formula & symmetry & case & theory & remark & result \\
\hline
S3 Te1 V1 W1 & P3m1 & - & HSE06+D3(BJ) & - & maximum spin magnetic moment on a single atom 0.989 μB \\
Ir-Zn-Al compound Ir2ZnAl & I4/mmm & - & SevenNet-l3i5 (machine-learned potential) & - & maximum phonon frequency at Γ (simulation cell) 311.7 cm^-1 \\
AgZnInTe2Se & P1 & - & DFT-r2SCAN & doubtful & harmonic average of the effective mass of holes over crystal directions 0.194 mₑ \\
ordered CeZnAl2Si0.5Ge0.5 & Amm2 & - & PET-OMat-S (machine-learned potential) & - & bulk modulus B 74 GPa \\
ordered SrScIn0.75Ga0.25 & I4mm & - & PET-OMat-S (machine-learned potential) & without LO-TO splitting & ω_max(Γ) 212 cm^-1 \\
In5 Sb3 Sn1 Te1 & P1 & -2.4% [010] uniaxial strain & DFT-PBEsol & without LO-TO splitting & ω_max(Γ) 189 cm^-1 \\
Ag2 Ge1 La1 Si1 & I4mm & ε_biax = +1.2% in the (001) plane & DFT-HSE06 & - & electronic density of states near the Fermi level (within about 0.2 eV) 0.217 states/eV per atom; energy relative to the unstrained structure 3.003 meV/atom; avg. in-plane stress (+ = tension) 1.765 GPa \\
InGa2PSb2 & P3m1 & - & DFT (LDA) & - & electronic density of states near the Fermi level (within about 0.2 eV) 0.089 states/eV per atom \\